Computed values

scheelite lutetium vanadate, neutral Lu vacancy, Lu-rich; DFT (r2SCAN); energy of formation 14.80 eV
ordered Zr$_{0.125}$Ti$_{0.875}$N [Fm-3m], neutral Zr vacancy, Zr-rich; DFT (r2SCAN); energy of formation 2.53 eV